Computed values

We ran r2SCAN on VRu2Zn (Cmcm) and found that its maximum ρλ over the transport axes is 16.1 ×10⁻¹⁶ Ω m².

We ran r2SCAN on Sn2Al3CuCa3 (P-62m) and found that its maximum ρλ over the transport axes is 34.6 ×10⁻¹⁶ Ω m².

We ran r2SCAN on Y2RhIn8 (P4/mmm) and found that its maximum ρλ over the transport axes is 28.3 ×10⁻¹⁶ Ω m².

We ran r2SCAN on Rh3Hf2Sc2 (R-3m) and found that its maximum ρλ over the transport axes is 27.8 ×10⁻¹⁶ Ω m².

When SnRhBa (P21/c) is calculated with r2SCAN, the maximum ρλ over the transport axes is 61.2 ×10⁻¹⁶ Ω m².

We ran r2SCAN on NiLa2CaSr (P4/mmm) and found that its maximum ρλ over the transport axes is 22.9 ×10⁻¹⁶ Ω m².

When Ho5Si3B (P63/mcm) is calculated with r2SCAN, the maximum ρλ over the transport axes is 45.2 ×10⁻¹⁶ Ω m².

When Pt2AsTe (P-6m2) is calculated with r2SCAN, the maximum ρλ over the transport axes is 10.4 ×10⁻¹⁶ Ω m².

We ran r2SCAN on Ga2Ag3Ca (Cmmm) and found that its maximum ρλ over the transport axes is 17.4 ×10⁻¹⁶ Ω m².

When Hf2GeN (P63/mmc) is calculated with r2SCAN, the maximum ρλ over the transport axes is 26.0 ×10⁻¹⁶ Ω m².

When Pd9MgY2 (P4/mmm) is calculated with r2SCAN, the maximum ρλ over the transport axes is 16.3 ×10⁻¹⁶ Ω m².

We ran r2SCAN on Ni5Mg2GeB2 (P4/mbm) and found that its maximum ρλ over the transport axes is 16.7 ×10⁻¹⁶ Ω m².

We ran r2SCAN on Sc4SiTe3 (I4/mmm) and found that its maximum ρλ over the transport axes is 43.1 ×10⁻¹⁶ Ω m².

We ran r2SCAN on In4Mg2La3 (C2/m) and found that its maximum ρλ over the transport axes is 54.2 ×10⁻¹⁶ Ω m².

When CaNi2CuGa4 (R-3m) is calculated with r2SCAN, the maximum ρλ over the transport axes is 29.0 ×10⁻¹⁶ Ω m².

When Zr2CO (R-3m) is calculated with r2SCAN, the maximum ρλ over the transport axes is 29.2 ×10⁻¹⁶ Ω m².

We ran r2SCAN on PtPd2Mg2Sc5 (P4/mbm) and found that its maximum ρλ over the transport axes is 22.9 ×10⁻¹⁶ Ω m².

We ran r2SCAN on LaYInAl (P4mm) and found that its maximum ρλ over the transport axes is 26.1 ×10⁻¹⁶ Ω m².

We ran r2SCAN on RhZnLa2O6 (R-3) and found that its maximum ρλ over the transport axes is 452 ×10⁻¹⁶ Ω m² and its transport spin polarization P_t is -100 %.

We ran r2SCAN on Ga3Zn7 (P-1) and found that its maximum ρλ over the transport axes is 14.7 ×10⁻¹⁶ Ω m².

We ran r2SCAN on Zn3Rh2Ca4 (C2/m) and found that its maximum ρλ over the transport axes is 30.3 ×10⁻¹⁶ Ω m².

When GaZn2Rh (P63/mmc) is calculated with r2SCAN, the maximum ρλ over the transport axes is 14.6 ×10⁻¹⁶ Ω m².

When La2Pt7Al12 (P-6) is calculated with r2SCAN, the maximum ρλ over the transport axes is 58.9 ×10⁻¹⁶ Ω m².

When Cu2Ba3Sb4 (C2/m) is calculated with r²SCAN+rVV10, the maximum ρλ over the transport axes is 131 ×10⁻¹⁶ Ω m².